DFT results

Rh in No. 225, free-standing 1.32 nm thick (111) film, 6 atomic layers
functional: RPBE on rescaled r2SCAN geometries
remark: functionals differ widely on its moments
density of states at the Fermi level: 1.64 states/(eV atom)